Within TASK, AlGa$_7$Te$_3$Se$_5$ (space group P3m1, no. 156) (under biaxial strain of +1.5% in the (0001) plane, other dimensions fixed) is found to have a calculated band-gap energy of 1.47 eV.

ZrMo2O8 (space group P-3m1) (at 1.5 GPa) was studied in rev-vdW-DF2, where its calculated band-gap energy equals 3.13 eV.

Ag$_6$AsPS$_8$ (space group Pm, no. 6) was studied in HSE06, where its calculated band-gap energy equals 1.86 eV.

ReTa$_3$S$_6$Se$_2$ (space group Imm2, no. 44) (-1.5% isotropic strain within the (010) plane) was studied in mTASK, where its calculated band-gap energy equals 0.00 eV.